r²SCAN predicts that CePaO4 [R-3m] has a ΔE_f of -3.97 eV per atom.
r²SCAN predicts that LiSr2BiS4 [Imma] has a ΔE_f of -1.60 eV per atom.
r²SCAN predicts that Sc6NiZn5 [Cmmm] has a ΔE_f of -0.41 eV per atom.
r²SCAN predicts that Zr2TiFe4As4 [Pm] has a ΔE_f of -0.62 eV per atom.